- YMo2Ga2 [No. 139]: r2SCAN maximum ρλ over the transport axes 34.6 ×10⁻¹⁶ Ω m²
- Ca2Co2Sn2C [C2/m]: r2SCAN maximum ρλ over the transport axes 67.1 ×10⁻¹⁶ Ω m²
- La8NiRh2C [No. 10]: r2SCAN maximum ρλ over the transport axes 43.1 ×10⁻¹⁶ Ω m²
- TbCoSi3 [I4mm]: r2SCAN maximum ρλ over the transport axes 19.8 ×10⁻¹⁶ Ω m²
- ScAg4 [No. 139]: r2SCAN maximum ρλ over the transport axes 16.1 ×10⁻¹⁶ Ω m²
- Ba5SiAt4 [I4/m]: r2SCAN+rVV10 maximum ρλ over the transport axes 40.4 ×10⁻¹⁶ Ω m²
- CrNi2Ir [P4/mmm]: r2SCAN maximum ρλ over the transport axes 7.79 ×10⁻¹⁶ Ω m², spin polarization P of the electric current 53 %
- VCr2C2 [No. 63]: r2SCAN maximum ρλ over the transport axes 21.6 ×10⁻¹⁶ Ω m²
- HfPd5Sn [No. 123]: r2SCAN maximum ρλ over the transport axes 39.2 ×10⁻¹⁶ Ω m²
- SrZrPd2Sb2 [No. 164]: r2SCAN maximum ρλ over the transport axes 102 ×10⁻¹⁶ Ω m²
- Y8GaGe3Te4 [No. 166]: r2SCAN+rVV10 maximum ρλ over the transport axes 71.4 ×10⁻¹⁶ Ω m², spin polarization P of the electric current -4 %
- SrCa3 [Pmm2]: r2SCAN maximum ρλ over the transport axes 85.7 ×10⁻¹⁶ Ω m², spin polarization P of the electric current -52 %
- TiIr3Al2 [No. 123]: r2SCAN maximum ρλ over the transport axes 14.7 ×10⁻¹⁶ Ω m²
- Ni7AlAs2 [I4/mmm]: r2SCAN maximum ρλ over the transport axes 15.4 ×10⁻¹⁶ Ω m²
- Nb4ZnInC2 [No. 187]: r2SCAN maximum ρλ over the transport axes 28.0 ×10⁻¹⁶ Ω m²
- La6P5Te [No. 12]: r2SCAN+rVV10 maximum ρλ over the transport axes 43.8 ×10⁻¹⁶ Ω m²